Crystal	Space group	Method	VB1–VB2 splitting [eV]
LiBi3O4Cl2	Amm2, No. 38	r²SCAN	0.11
LiAgI2	P3m1, No. 156	r2SCAN+rVV10	0.00
K2BaPbF8	P2/m, No. 10	r²SCAN	0.01
CaTi2O5	Pbam, No. 55	r²SCAN	0.00